DFT results

amorphous In-Zn oxide (In:Zn = 2:1), O atom (bonded to 3 In and 1 Zn at 2.05 to 2.17 Å), defect-free, quenched sample 3 by r2SCAN with semicore states (remark: such values missed their lab check; a learned potential made the glass) → ¹⁷O quadrupole coupling C_Q (eQV_zz/h) 1.71 MHz
amorphous indium gallium zinc oxide with an atomic ratio of In:Ga:Zn = 4:1:1, O atom (bonded to 1 In and 2 Zn at 1.91 to 2.12 Å), undefected host, quenched structure no. 6 by LAK on r2SCAN geometries (remark: such values missed their lab check; a learned potential made the glass) → ¹⁷O quadrupole coupling C_Q (eQV_zz/h) 4.82 MHz
a-InGaO (In:Ga = 1:2), O atom (bonded to 2 In and 1 Ga at 1.84 to 2.13 Å) (the lower in coupling of 2 such), undefected host, quenched structure no. 8 by LAK on r2SCAN geometries (remark: such values missed their lab check; a learned potential made the glass) → ¹⁷O quadrupole coupling C_Q (eQV_zz/h) 5.02 MHz
amorphous indium gallium zinc oxide with an atomic ratio of In:Ga:Zn = 2:1:3, O atom (bonded to 1 In and 2 Zn; 2.74 Å from the defect) at interstitial H (charge +1; as a hydroxyl; nearest metals Zn at 2.4 Å, Zn at 2.5 Å, Zn at 2.6 Å, Ga at 2.9 Å and Zn at 3.2 Å) by HSE06 on r2SCAN geometries (remark: such values missed their lab check; a learned potential made the glass; includes a lasting rearrangement of the glass) → ¹⁷O quadrupole coupling C_Q (eQV_zz/h) 3.69 MHz
a-InGaO (In:Ga = 1:1), O atom (bonded to 1 In and 2 Ga; 3.05 Å from the defect) at an O vacancy (charge 0; the missing O was bonded to 1 In and 2 Ga; nearest metals Ga at 1.4 Å, In at 1.9 Å, Ga at 2.2 Å, In at 3.6 Å and Ga at 3.7 Å) by HSE06 on r2SCAN geometries (remark: such values missed their lab check; a learned potential made the glass) → ¹⁷O quadrupole coupling C_Q (eQV_zz/h) 5.59 MHz
amorphous indium gallium zinc oxide with an atomic ratio of In:Ga:Zn = 5:1:3, O atom (bonded to 1 In, 1 Ga and 1 Zn; 2.87 Å from the defect) at an O vacancy holding one H (charge +1; as H on metal; the missing O was bonded to 4 In; nearest metals In at 2.0 Å, In at 2.0 Å, In at 2.3 Å, In at 3.6 Å and In at 3.6 Å) by LAK on r2SCAN geometries (remark: such values missed their lab check; a learned potential made the glass) → ¹⁷O quadrupole coupling C_Q (eQV_zz/h) -4.71 MHz
a-InGaO (In:Ga = 1:5), O atom (bonded to 1 In and 2 Ga; to 2 In and 2 Ga without the defect; 2.25 Å from the defect) at an O vacancy (charge +2; the missing O was bonded to 4 Ga; nearest metals Ga at 2.2 Å, Ga at 2.3 Å, Ga at 3.1 Å, Ga at 3.1 Å and Ga at 3.1 Å) by r²SCAN (remark: such values missed their lab check; a learned potential made the glass; includes a lasting rearrangement of the glass) → ¹⁷O quadrupole coupling C_Q (eQV_zz/h) 5.50 MHz, quadrupolar asymmetry parameter η_Q 0.49
a-GaZnO (Ga:Zn = 1:5), O atom (bonded to 2 Ga and 1 Zn; 3.49 Å from the defect) at an O vacancy (charge +2; the missing O was bonded to 2 Ga and 1 Zn; nearest metals Ga at 2.1 Å, Zn at 2.6 Å, Zn at 3.0 Å, Ga at 3.3 Å and Zn at 3.4 Å) by r²SCAN (remark: such values missed their lab check; a learned potential made the glass) → ¹⁷O quadrupole coupling C_Q (eQV_zz/h) 5.37 MHz, quadrupolar asymmetry parameter η_Q 0.77
amorphous In-Ga oxide (In:Ga = 2:1), O atom (bonded to 4 In; 2.62 Å from the defect) at an O vacancy holding one H (charge +1; as H on metal; the missing O was bonded to 4 In; nearest metals In at 2.2 Å, In at 2.2 Å, In at 2.4 Å, In at 2.6 Å and In at 3.6 Å) by LAK on r2SCAN geometries (remark: such values missed their lab check; a learned potential made the glass) → ¹⁷O quadrupole coupling C_Q (eQV_zz/h) -1.19 MHz
a-GaZnO (Ga:Zn = 1:1), O atom (bonded to 3 Ga and 1 Zn; 3.14 Å from the defect) at an O vacancy holding one H (charge -1; as H on metal; the missing O was bonded to 2 Ga and 1 Zn; nearest metals Ga at 1.2 Å, Ga at 1.7 Å, Zn at 2.7 Å, Ga at 3.5 Å and Zn at 3.6 Å) by r²SCAN (remark: such values missed their lab check; a learned potential made the glass; metals trap two of the electrons; the sign means little, as η is near 1) → ¹⁷O quadrupole coupling C_Q (eQV_zz/h) 3.64 MHz, quadrupolar asymmetry parameter η_Q 0.92
amorphous In-Ga-Zn oxide (In:Ga:Zn = 3:2:1), O atom (bonded to 3 In at 2.04 to 2.12 Å), defect-free, quenched sample 5 by r2SCAN with semicore states (remark: such values missed their lab check; a learned potential made the glass) → ¹⁷O quadrupole coupling C_Q (eQV_zz/h) 4.76 MHz
amorphous indium gallium zinc oxide with an atomic ratio of In:Ga:Zn = 1:4:1, O atom (bonded to 2 Ga and 1 Zn; 3.55 Å from the defect) at an O vacancy holding one H (charge -1; as H on metal; the missing O was bonded to 1 In, 1 Ga and 1 Zn; nearest metals Ga at 1.5 Å, In at 1.8 Å, Zn at 2.3 Å, In at 3.4 Å and Ga at 3.6 Å) by HSE06 on r2SCAN geometries (remark: such values missed their lab check; a learned potential made the glass; metals trap two of the electrons, and in HSE06 such forms are almost never as stable as charge +1) → ¹⁷O quadrupole coupling C_Q (eQV_zz/h) 6.29 MHz
amorphous Ga-Zn oxide (Ga:Zn = 5:1), O atom (bonded to 2 Ga and 1 Zn; 2.91 Å from the defect) at an O vacancy (charge 0; the missing O was bonded to 2 Ga and 1 Zn; nearest metals Ga at 1.6 Å, Ga at 1.7 Å, Zn at 2.6 Å, Ga at 3.0 Å and Ga at 3.3 Å) by HSE06 on r2SCAN geometries (remark: such values missed their lab check; a learned potential made the glass) → ¹⁷O quadrupole coupling C_Q (eQV_zz/h) 6.13 MHz
a-InZnO (In:Zn = 5:1), O atom (bonded to 4 In at 2.18 to 2.30 Å), undefected host, quenched structure no. 6 by LAK on r2SCAN geometries (remark: such values missed their lab check; a learned potential made the glass) → ¹⁷O quadrupole coupling C_Q (eQV_zz/h) 1.69 MHz
amorphous In-Zn oxide (In:Zn = 1:2), O atom (bonded to 2 In and 2 Zn; 2.69 Å from the defect) at an O vacancy with two H 4.1 and 4.2 Å away (charge 0; as two H on metals; the missing O was bonded to 4 In; the metals nearest to the vacant site are In at 2.3 Å, In at 2.6 Å, In at 2.6 Å, In at 2.8 Å and Zn at 3.0 Å) by r²SCAN (remark: such values missed their lab check; a learned potential made the glass) → ¹⁷O quadrupole coupling C_Q (eQV_zz/h) 3.55 MHz, quadrupolar asymmetry parameter η_Q 0.64
a-InZnO (In:Zn = 1:1), O atom (bonded to 4 In; 3.77 Å from the defect) at interstitial H (charge +1; as a hydroxyl; nearest metals In at 2.6 Å, In at 2.6 Å, In at 2.8 Å, Zn at 2.9 Å and Zn at 3.1 Å) by r²SCAN (remark: such values missed their lab check; a learned potential made the glass; the sign means little, as η is near 1) → ¹⁷O quadrupole coupling C_Q (eQV_zz/h) -2.27 MHz, quadrupolar asymmetry parameter η_Q 0.96